DFT results

With r2SCAN meta-GGA, we obtain for N2OZr2 (P1) a distance to the next valence band of 0.01 eV.

With r2SCAN meta-GGA, we obtain for H3La2P (P-3m1) a distance to the next valence band of 0.32 eV.